Computed values

tetragonal YPbPS (space group P4/mmm) by PBE -> lattice constant a 4.109 Å, lattice constant c 5.842 Å, density 6.045 g/cm³, mean distance to the nearest neighbour 2.906 Å
InAlN2 (space group P3m1), at 5 GPa by PBEsol -> lattice constant a 3.272 Å, lattice constant c 5.406 Å, density 5.625 g/cm³, mean distance to the nearest neighbour 1.936 Å, shortest distance from In to its first shell of neighbours 2.078 Å, longest distance from In to its first shell of neighbours 2.154 Å